DFT results

CoMgScY [P4mm] / r2SCAN / shortest Sc–Co distance 2.73 Å / shortest Y–Co distance 2.93 Å / shortest Sc–Mg distance 3.24 Å
Bi2FeO6Ti [Pm] / r²SCAN+U / mean atomic volume 14 A^3/atom
Ba4NTe2 [I4/mmm] / r²SCAN+rVV10 / R at λ = 450 nm 18 % / R at λ = 550 nm 15 % / R at λ = 633 nm 11 % / R at λ = 650 nm 10 %
TaNiRhPt [I-4m2] / r2SCAN / theoretical SOC-corrected band gap 0.00 eV
Cl8Cu2NaZr [P-1] / r²SCAN+rVV10 / electron band mass 5.20 m_0
Al2CoIr2LiTi2 [P-4m2] / r2SCAN / maximum ρλ over the transport axes 21.6 ×10⁻¹⁶ Ω m²
Ag2Ba4Zn [I4/mmm] / r2SCAN / CIE 1976 lightness 66 / a* value -2 / colour coordinate b* -5 / CIELAB chroma C* 5
CuK2Se4V [Fddd] / r²SCAN+rVV10 / electron effective mass mn* (density of states) 4.0 m_0 / effective density of states for electrons at T = 300 K 2e+20 cm⁻³ / energy of the next conduction band above the lowest one 0.00 eV / hole eff. mass 1.5 m_0 / density of states effective mass of holes 3.4 m_0 / valence band effective density of states Nv at 300 K 1.6e+20 cm⁻³
CaInMgZn [F-43m] / r2SCAN / incompressibility 44 GPa
Y3RhSn2 [Pnma] / r2SCAN / Rh-site Vzz 16.1 ×10²¹ V/m² / EFG asymmetry (Rh) 0.06
F4H2Pb [Fddd] / r2SCAN / F-site Vzz 10.5 ×10²¹ V/m² / EFG asymmetry (F) 0.50
Sc4MgPd3 [P4/mmm] / r2SCAN / plasma frequency 4.45 eV / rms Fermi velocity ⟨v_F²⟩^(1/2) 4.61 ×10⁵ m/s / bulk resistivity × electron mean free path 12.4 ×10⁻¹⁶ Ω m² / min. plasma freq. 4.28 eV / highest plasma frequency ωp in any direction 4.54 eV / resistivity scaling figure of merit ρλ for the best axis 11.9 ×10⁻¹⁶ Ω m²
CoGa3Sm8 [P63mc] / r2SCAN (remark: 4f levels left out) / volumetric mass density 7.68 g cm⁻³ / net non-4f magnetic moment 0.00 μB per formula unit
Tl3Pu2SbSe6 [C2/m] / r²SCAN+rVV10 / me* (10° from [100]) 3.5 m_0 / effective electron mass at 10° to the ab-plane normal 11 m_0 / electron m* (∥ b) 16 m_0
Fe2NiO8P2 [P21] / r²SCAN+U / mean atomic volume 11 A^3/atom
Nb2PtBe2 [P4/mbm] / r2SCAN / plasma frequency 2.92 eV / rms Fermi velocity ⟨v_F²⟩^(1/2) 3.09 ×10⁵ m/s / bulk resistivity × electron mean free path 21.0 ×10⁻¹⁶ Ω m² / min. plasma freq. 2.56 eV / highest plasma frequency ωp in any direction 3.54 eV / resistivity scaling figure of merit ρλ for the best axis 15.2 ×10⁻¹⁶ Ω m²
Al4Mg2Sr3 [C2/m] / r2SCAN / Mg-site Vzz 0.94 ×10²¹ V/m² / EFG asymmetry (Mg) 0.96 / magnitude of e²qQ/h at the Mg site 4.53 MHz / highest pure quadrupole resonance frequency of magnesium 1.21 MHz
Ba4SSe3 [Cmmm] / r²SCAN+rVV10 / B/G 1.73 / longitudinal sound velocity 3.93 km/s / transverse sound velocity 2.24 km/s / Debye sound velocity vD 2.49 km/s / θD 226 K / minimum lattice thermal conductivity κ_min 0.44 W/m-K
CrF6MoTl [C2/c] / r²SCAN+U shifted to the HSE06 gap / RI at 589 nm (close to the ab-plane normal) 1.57 / n(589 nm) at 4° from the a axis 1.58 / refractive index n along [010] at λ = 589 nm 1.59
Li6O7Pd2 [P-1] / r2SCAN / average QTAIM charge of Li 0.90 e / average QTAIM charge of Pd 1.45 e / average QTAIM charge of O -1.18 e
Ga2GeTe [I-42d] / r²SCAN+rVV10 / theoretical VBM–CBM gap 0.8 eV
IrS4Y6 [Cmcm] / r2SCAN / mean atomic volume 23 A^3/atom
La3OZn [Imma] / r²SCAN+rVV10 / DOS(EF) 0.62 per eV per atom
Fe2V3 [P4/mmm] / r²SCAN with spin–orbit coupling / spin part of the magnetisation 0.25 T
Ag2SSbSe2 [Cmc21] / r²SCAN+rVV10 / Ag-4d N(EF) per eV per Ag atom 0.38 / Sb-5s N(EF) per eV per Sb atom 0.22 / Sb-5p N(EF) per eV per Sb atom 0.26 / Se-4p N(EF) per eV per Se atom 1.15 / S-3p N(EF) per eV per S atom 0.91
Ag2AlMg2 [Immm] / r2SCAN / mean atomic volume 19 A^3/atom
LaSc2Ag [P4mm] / r2SCAN / plasma frequency 2.88 eV / rms Fermi velocity ⟨v_F²⟩^(1/2) 3.42 ×10⁵ m/s / bulk resistivity × electron mean free path 21.7 ×10⁻¹⁶ Ω m² / min. plasma freq. 1.70 eV / highest plasma frequency ωp in any direction 3.31 eV / resistivity scaling figure of merit ρλ for the best axis 16.6 ×10⁻¹⁶ Ω m²
Al6Ga2Ni [Immm] / r2SCAN / magnitude of e²qQ/h at the Ga site 0.860 MHz / highest pure quadrupole resonance frequency of gallium 0.492 MHz
BiCoSe [P213] / r2SCAN / Bi 6s orbital occupancy per atom 1.8 / VBM-referenced center of mass of the occupied Bi 6s partial DOS -10.76 eV / Bi 6p orbital occupancy per atom 3.0 / VBM-referenced center of mass of the occupied Bi 6p partial DOS -3.04 eV / Co 3d orbital occupancy per atom 7.9 / VBM-referenced center of mass of the occupied Co 3d partial DOS -1.27 eV
CsNa2NpO5 [Immm] / r2SCAN / electron effective mass mn* (density of states) 36 m_0 / effective density of states for electrons at T = 300 K 5.4e+21 cm⁻³ / energy of the next conduction band above the lowest one 0.67 eV / hole eff. mass 2.0 m_0 / density of states effective mass of holes 2.0 m_0 / valence band effective density of states Nv at 300 K 6.9e+19 cm⁻³
F8Fe5O2 [P21] / r²SCAN+U / average QTAIM charge of Fe 1.76 e / average QTAIM charge of O -1.21 e / average QTAIM charge of F -0.80 e
CoMn [Pm-3m] / r2SCAN / unscreened free-electron (Drude) plasma energy 5.61 eV / energy of the lowest-lying plasmon 7.89 eV / solar energy absorption of an opaque layer 43 % / luminous transmittance of a 10 nm thick film 24 % / mean imaginary part of the interband dielectric function from 800 to 2500 nm 21